According to r2SCAN on r2SCAN+rVV10 geometries, intact adsorbed AlMe2Cl on bare Ir(111) (coverage 0.98 per nm²) (remark: partly dissociated, with a bond stretched by over 18%) has a work function with the adsorbate present of 5.08 eV.

At the r2SCAN on r2SCAN+rVV10 geometries level, intact adsorbed NF2 on adsorbate-free Cu(111) (surface coverage 1.14 nm⁻²) shows a work function with the adsorbate present of 5.22 eV.

According to r2SCAN on r2SCAN+rVV10 geometries, intact adsorbed CoCp(CO)2 on bare Ru(0001) (coverage 0.99 per nm²) (remark: at best metastable, as a reacted form is lower) has a work function with the adsorbate present of 4.25 eV.

At the r2SCAN on r2SCAN+rVV10 geometries level, intact adsorbed SiCl2 on adsorbate-free Rh(111) (surface coverage 1.01 nm⁻²) (remark: at best metastable, as a reacted form is lower) shows a work function with the adsorbate present of 5.26 eV.

According to r2SCAN on r2SCAN+rVV10 geometries, reacted HF (split into F (on Mo) and H (on Mo)) on adsorbate-free Mo(110) (surface coverage 0.89 nm⁻²) (remark: other products may be lower) has a work function with the adsorbate present of 4.65 eV.

At the r2SCAN on r2SCAN+rVV10 geometries level, intact adsorbed CpH on bare RuAl(110) (coverage 1.00 per nm²) shows a work function with the adsorbate present of 4.11 eV.

According to r2SCAN on r2SCAN+rVV10 geometries, intact adsorbed AlCl3 on bare Al(111) (coverage 0.91 per nm²) has a work function with the adsorbate present of 4.86 eV.

At the r2SCAN on r2SCAN+rVV10 geometries level, intact adsorbed BuOH on adsorbate-free W(110) (surface coverage 0.88 nm⁻²) shows a work function with the adsorbate present of 3.83 eV.

At the r2SCAN on r2SCAN+rVV10 geometries level, adsorbed atomic F on (111)-oriented TiN with O on every N site of the next growth layer and H attached to one of every three such O atoms (surface coverage 1.08 nm⁻²) (remark: an idealized termination; a bond of the surface opens) shows a work function with the adsorbate present of 3.76 eV.

According to r2SCAN on r2SCAN+rVV10 geometries, reacted SiHCl3 (split into Cl2Si (on Co and Si), H (on Si) and Cl (on Co and Si)) on CoSi2(111) (bare, Si-Co-Si termination) (surface coverage 0.91 nm⁻²) (remark: other products may be lower) has a work function with the adsorbate present of 5.15 eV.